formula; space group; system; functional; remark; result; measured
Bi2CrS6Sb; P21/m; -; r2SCAN; the magnetic order is undecided; "max. atomic moment 2.79 Bohr magnetons; μ0M 0.15 T; magnetic energy difference ΔE = E_other − EFM (lowest-energy other order) 0.0 meV per magnetic atom"; -
BiCu4O3; P-1; -; r2SCAN+rVV10; -; atomic volume 13.3 Å³/atom; -
KNaO4Ru; Pnna; -; r2SCAN; -; enthalpy of formation -1.50 eV atom⁻¹; -
VO(PO4); Cmcm; -; r2SCAN; -; enthalpy of formation -2.36 eV atom⁻¹; VO(PO4) (phase not stated): formation enthalpy -1658.5 kJ/mol (298 K)
O4SrZn3; P21; -; r2SCAN; -; enthalpy of formation -1.95 eV atom⁻¹; -
AgScS2; C2; (111) surface; r2SCAN; -; E_surf 0.44 J/m2; -
NbTe5V; Cmcm; non-spin-polarized; r2SCAN+rVV10; -; atomic volume 27.3 Å³/atom; -
Co13Mo16Si19; Amm2; -; r2SCAN; -; atomic volume 12.1 Å³/atom; -
Mn4N3; I4/mmm; (100) surface; r2SCAN; -; workfunction 3.51 eV; -
In; Fddd; non-spin-polarized; r2SCAN; -; enthalpy of formation -0.01 eV atom⁻¹; -
Ge3Hf; Imma; -; r2SCAN; -; total magnetic moment per atom 0.00 μB/atom; -
Sc4ZrN2; P3m1; -; r2SCAN; -; atomic volume 16.9 Å³/atom; -
CdZn2TeSe2; Cc; (33-1) surface; r2SCAN+rVV10; -; E_surf 0.48 J/m2; -
Ca3La2N4; P-3m1; -; r2SCAN; -; atomic volume 18.6 Å³/atom; -
BMn3Si; Pm-3m; -; r2SCAN; -; incompressibility 78 GPa; -
CuLa2O6Ti; P21/c; -; HSE06; -; enthalpy of formation -2.94 eV atom⁻¹; -